r2SCAN-L gives the (010) surface of CoNiB (space group Fdd2) (9.2 Å film) a theoretical band gap E_g of 0.00 eV.
MS-PBEl gives Au replacing Co (site 1 of 6) in Co11Cu3 (space group P-6m2, no. 187) (9.09% Au doping) a density of states within about 0.4 eV of the Fermi energy of 0.689 states/eV per atom, a spin polarization P close to the Fermi level of -55.44 %, a total magnetization of the cell of 17.23 μB and a maximum site-projected spin moment of 1.817 μB.
r2SCAN gives IrCo4Pt (space group P-3m1) (remark: without LO-TO splitting) an ω_max(Γ) of 273 cm-1.
HISS predicts that the (010) facet of Ru4Ni (space group Immm, no. 71) (film 7.4 angstroms in thickness) (remark: doubtful: it includes the strain energy of another functional's geometry) has an E_surf of 3.33 J/m².
PET-OMAD-S (machine-learned potential) gives a neutral Mo vacancy defect (next to 6 Mo and 2 V) in VMo8 (space group I4/mmm, no. 139) (supercell of 27 atoms, under molybdenum-rich conditions) an E_form of 3.34 eV.
HSE06 predicts that the (010) surface of Rb2CaSn2Se4 (space group C2/m) (8.3 Å film) has a VBM depth below vacuum of 4.51 eV.
AM05 predicts that ZrTiGe (space group P-62m, no. 189) (remark: doubtful: it includes the strain energy of another functional's geometry) has a formation energy from the elements of -0.57 eV per atom.
HSE06 predicts that a (0001) surface slab of Co3Pd (approximately 8 Å thick, with Ni on the outermost Pd sites) has a density of states within about 0.2 eV of the Fermi energy of 0.259 states/eV per atom, a spin polarization P close to the Fermi level of -26.29 % and a maximum site-projected spin moment of 2.209 μB.
SG4 gives a neutral Pt vacancy defect (site 2 of 3) in Ca2Pt4ZnSn3 (space group P-4m2, no. 115) (30-atom supercell, referenced to the pure elements) (remark: doubtful: it includes the strain energy of another functional's geometry) an E_form of 0.63 eV.
r2SCAN gives Sc substituting for Mn in MnRu2Sb (space group Fm-3m) (1 in 8) a density of states within about 0.4 eV of the Fermi energy of 0.466 states/eV per atom, a spin polarization P close to the Fermi level of 82.03 %, a total magnetization of the cell of 28.82 μB and a maximum site-projected spin moment of 3.805 μB.
r2SCAN gives LiTaNb2O8 (space group P-1, no. 2) an average distance from Ta to its 5 nearest neighbors of 1.964 angstrom.
PBEsol gives a neutral Li vacancy defect in ordered Na0.5Li0.5TaS2 (space group P-3m1, no. 164) (72-atom supercell) (remark: doubtful) a total magnetization of the cell of 0.106 μB and a maximum site-projected spin moment of 0.003 μB.
N12 gives a neutral Co-on-Ge antisite defect in Ru3Co3Ge2Si4 (space group Amm2, no. 38) (36-atom supercell) a density of states within about 0.4 eV of the Fermi energy of 0.612 states/eV per atom, a spin polarization P close to the Fermi level of -4.66 %, a total magnetization of the cell of 5.73 μB and a maximum site-projected spin moment of 1.132 μB.
HSE06 gives the (100) facet of ThRuSi3 (space group I4mm, no. 107) (film 8.4 angstroms in thickness) a density of states within about 0.2 eV of the Fermi energy of 0.404 states/eV per atom.
PBEsol predicts that the (100) facet of MnNi3 (space group I4/mmm, no. 139) (film 7.0 angstroms in thickness) has a WF of 4.72 eV.
r2SCAN gives the (110) facet of CaLa4Zn5 (space group P4/mmm, no. 123) (film 10.4 angstroms in thickness) a density of states within about 0.2 eV of the Fermi energy of 0.733 states/eV per atom.
r2SCAN gives In3Al3GaP2As5 (space group Cm, no. 8) a formation energy from the elements of -0.50 eV per atom.
r2SCAN predicts that the (010) surface of Y2Ni2Sn (space group Immm) (5.6 Å film) has an average nearest-neighbor distance ⟨d_NN⟩ of 2.576 angstrom, a vertical distance between the film's topmost and bottommost nuclei of 4.859 angstrom and a shortest interatomic distance of 2.197 angstrom.
rVV10+SOC predicts that Gd substituting for Hf in 1T-HfS2 (space group P-3m1) (1 in 9) has a theoretical widest DOS gap near the Fermi level E_F of 1.028 eV and a theoretical energy separation between the highest filled and lowest empty states of 0.000 eV. Experiment gives undoped HfS2 (P-3m1) a band gap of 2.0 eV (indirect).
r2SCAN+rVV10 predicts that Co replacing Ga (6-fold site) in a sheet of Ga2S3 (1 in every 16 substituted) (remark: doubtful) has a CBM depth below vacuum of 4.97 eV.
LDA gives Mg3Y2Au4 (space group P-3m1, no. 164) a density of states within about 0.2 eV of the Fermi energy of 0.552 states/eV per atom.
r2SCAN gives the (111) surface of Rb2TaCl6 (space group Fm-3m) (11.5 Å film) an average nearest-neighbor distance ⟨d_NN⟩ of 2.645 angstrom, a vertical distance between the film's topmost and bottommost nuclei of 8.618 angstrom and a shortest interatomic distance of 2.401 angstrom.
PBEsol predicts that Pt5PdGe2Si (space group Amm2, no. 38) has a lowest zone-centre optic mode frequency (negative when imaginary) of 52.73 cm-1.
PBEsol gives Hf replacing Nb in eta-carbide Nb3Cr3C (1 in every 12 substituted) (remark: doubtful: the average over energy may be far from the value at the Fermi level itself, and can even change the other way) a density of states within about 0.4 eV of the Fermi energy of 0.787 states/eV per atom.